When an interstitial I atom (I_i) in metallic rhodium (space group Fm-3m) (another low site, I takes a site of Rh and pushes that atom out, I next to 9 Rh, host Rh displaced off the lattice sites, 0.56 Å from the nearest ideal Rh site) is calculated with r²SCAN, the nearest I–Rh separation is 2.38 Å.